Calculated properties

CaLa2ZrO6 (space group No. 148); r2SCAN; field gradient Vzz (O): 2.44 ×10²¹ V/m²; field gradient's asymmetry (O): 0.46; quadrupole coupling size (O): 1.51 MHz; highest NQR line (O): 0.437 MHz